DFT results

With r2SCAN, we obtain for HfAu₃ (Pmmn, No. 59) (with the a axis shorter than b) (remark: not checked against measurements) an area fraction of open FS sheets of 95 % and a relative Fermi surface area of closed electron-like pockets of 5 %.